* Na₄UTe₅ [I4/m, #87]: DFT-HSE06 theoretical minimum direct band gap 0.29 eV
* Na₂Ni(CN)₄·3H₂O [P-1, #2]: DFT-HSE06 theoretical minimum direct band gap 3.97 eV, theoretical electronic band gap Eg with SOC included 3.96 eV
* KCuF5 [Immm]: DFT-HSE06 theoretical minimum direct band gap 2.66 eV
* Pb₂Np₃S₈ [C2/m, #12]: r²SCAN+rVV10 theoretical minimum direct band gap 0.89 eV, theoretical electronic band gap Eg with SOC included 0.84 eV
* ordered K₁.₅Na₀.₅Se [Ibam, #72]: DFT-HSE06 theoretical minimum direct band gap 2.96 eV, theoretical electronic band gap Eg with SOC included 2.88 eV
* C₁₃H₁₁FO₄ [P-1, #2]: DFT-HSE06 theoretical minimum direct band gap 3.62 eV, theoretical electronic band gap Eg with SOC included 3.62 eV
* KIF₂ [R-3m, #166]: DFT-HSE06 theoretical minimum direct band gap 3.11 eV, theoretical electronic band gap Eg with SOC included 2.76 eV, theoretical direct band gap with SOC 2.81 eV
* Na₃P₃O₉·6H₂O [P-1, #2]: DFT-HSE06 theoretical minimum direct band gap 7.14 eV, theoretical electronic band gap Eg with SOC included 7.11 eV